DFT results

We ran rev-vdW-DF2 on RhF6* ⟶ RhF5* + F* on a 12.6 nm⁻² H-precovered, Si-terminated RhSi(011) surface (MnP type, b < a < c) (supercell area of 1.58 nm²) and found that its Rh-F separation at the saddle point for the dissociating bond is 2.83 Å, its magnitude of the TS imaginary frequency with the slab atoms held fixed is 30 1/cm, its net Bader charge of the adsorbate at the transition state is -2.17 e and its ZPE correction to the forward barrier is -0.01 eV.